Computed values

r2SCAN with semicore states predicts that a Ga atom (bonded to 5 O at 1.87 to 1.99 Å) in amorphous Ga-Zn-O with Ga:Zn = 5:1 (defect-free, quenched sample 5) (remark: such values missed their lab check; a learned potential made the glass) has a ⁷¹Ga C_Q of 23.5 MHz.
r2SCAN with semicore states predicts that a Ga atom (bonded to 4 O at 1.83 to 1.85 Å) in amorphous In-Ga-O with In:Ga = 1:5 (defect-free, quenched sample 6) (remark: such values missed their lab check; a learned potential made the glass) has a ⁷¹Ga C_Q of 5.8 MHz.